compound & space group & system & method & result \\
\hline
tetragonal GaScMgC$_{2}$ & P$\bar{4}$m2 & - & r2SCAN & theoretical minimum direct band gap 0.599 eV \\
alpha-NaS & P-62m & +2% uniaxial strain along [11-20] & PBEsol & electron effective mass 0.35 m_e \\